crystal, case, functional, remark, Si-F distance at the transition state (a bond that the reaction forms) [Å], N-H distance at the transition state (a bond that the reaction forms) [Å], O-H distance at the transition state (a bond that the reaction forms) [Å], scissile F–H bond length in the transition structure [angstrom], scissile N–H bond length in the transition structure [angstrom], scissile Si–O bond length in the transition structure [angstrom]
(101) surface of α-cristobalite SiO₂ with 4.9 fluorine atoms per square nanometer, "etch step (*O)3SiF + HF(g) + NH3(g) → (*O)2SiF2 + *OH + NH3(g) (HF breaking the Si-O back bond, with NH3 as the proton's relay), 1.63 nm² slab model", r2SCAN+rVV10, the saddle covers only a later part of the step, 1.59, 1.02, 1.52, 2.34, 1.11, 2.30